With hybrid DFT (HSE06), we obtain for tetragonal RbLiZnS2 (I-4m2) a theoretical smallest valence-to-conduction band gap at the same k-point of 3.656 eV.